Calculations on the adsorbed product of the step O-H* + SiH2(NHtBu)2 → O-SiH2(NHtBu)* + tBuNH2 on hydroxylated α-Al<sub>2</sub>O<sub>3</sub> (0001) facet with bridge-bonded OH at a surface concentration of 15.3/nm² (coverage 0.73 per nm²) with r²SCAN on r²SCAN+rVV10 geometries (remark: the product may have lower forms) yield an adsorbate-induced vacuum level shift relative to the adsorbate-free surface of 0.06 eV.